r2SCAN run on As4 Ca1 Cu4 Sr1 (space group P4mm) finished: calculated electronic band gap = 0.00 eV
r2SCAN+rVV10 run on Ba3Ta2S8 (space group P2/m) finished: calculated electronic band gap = 0.92 eV
HSE06 run on K2 S4 W1 (space group Pnma) finished: calculated electronic band gap = 2.57 eV
r2SCAN run on Bi1 Hg1 Pt2 (space group P-6m2) finished: calculated electronic band gap = 0.00 eV